## tetragonal WGeSi in #107, (1 1 0) surface, 11.5 Å film
rSCAN results
computed VBM–CBM gap: 0.00 eV

## orthorhombic ordered Hf$_{0.5}$Ti$_{0.5}$Si in #26, (0 1 0) surface, 15.3 Å film
GGA-PBE results
remark: doubtful: it includes the strain energy of another functional's geometry
specific surface energy: 2.42 J/m²

## WSeTe in P-6m2, neutral Te vacancy, 24-atom cell, from the pure elements
PET-OMat-S (machine-learned potential) results
remark: doubtful: it includes the strain energy of another functional's geometry
E$_f$: 2.06 eV

## orthorhombic ZrTa$_2$Si$_6$ in #21
GGA-PBE results
θ$_D$ from elastic constants: 555.0 K

## cubic ordered Sn$_{0.375}$Si$_{0.125}$Ge$_{0.5}$ in #215, silicon-site antimony, 1 in 4
r²SCAN results
remark: doubtful
electronic density of states near the Fermi level (within about 0.4 eV): 0.131 states/eV per atom

## rhombohedral NaYF$_4$ in #166, (11-20) surface, 5.7 Å film
WC results
computed VBM–CBM gap: 6.18 eV

## orthorhombic ordered Sn$_{0.5}$Si$_{0.5}$O$_2$ in #31
GGA-PBEsol results
volume per atom: 10.0 Å3/atom

## trigonal InAuPdSn in #156, (11-20) surface, 8.4 Å film
GGA-PBEsol results
vacuum work function: 4.42 eV